compound & symmetry & system & theory & remark & result \\
\hline
cubic RhAl & Pm3̄m & free-standing wire, 0.57 nm across and running along [110],, 8 atoms per repeat, as Al4Rh4, 300 K, current along the wire & r2SCAN meta-GGA & not checked against measurements & ballistic conductance Gb 3.73 G₀; Sharvin conductance per unit cross section GSh/A 1.15 ×10¹⁵ S/m²; ballistic conductance per unit area relative to bulk 2.80; fraction of bulk conductivity at the same constant scattering time 2.54 \\
cubic Mo & Im3̄m & free-standing wire, 0.75 nm across and running along [100],, 9 atoms per repeat, 300 K, current along the wire & PBEsol on rescaled r2SCAN geometries & not checked against measurements; functionals differ widely on its moments & ballistic conductance Gb with EF shifted by -0.2 eV 11.9 G₀; ballistic conductance Gb with EF shifted by -0.1 eV 13.5 G₀; ballistic conductance Gb with EF shifted by +0.1 eV 11.9 G₀; ballistic conductance Gb with EF shifted by +0.2 eV 10.4 G₀ \\
hexagonal WC & P6̄m2 & free-standing wire, 1.21 nm across and running along [21̄1̄0],, 32 atoms per repeat, as W16C16, 300 K, current along the wire & PBEsol on rescaled r2SCAN geometries & not checked against measurements; functionals differ widely on its moments; its moments gain little, and may vanish with more k-points & ballistic conductance Gb with EF shifted by -0.2 eV 5.88 G₀; ballistic conductance Gb with EF shifted by -0.1 eV 6.73 G₀; ballistic conductance Gb with EF shifted by +0.1 eV 8.14 G₀; ballistic conductance Gb with EF shifted by +0.2 eV 7.47 G₀ \\